DFT results

Crystal & Symmetry & System & Theory & Result \\
\hline
ordered Ta$_{0.5}$Nb$_{0.5}$N & Pmm2, #25 & 2/2 SL & SCAN+rVV10 & mean density of states in a window of roughly ±0.4 eV centred on E$_F$ 0.122 states/eV per atom \\
ZrSe$_2$ (zirconium(IV) selenide) & R$\bar{3}$m, #166 & - & r2SCAN+rVV10 & average volume per atom 26.0 Å^3/atom \\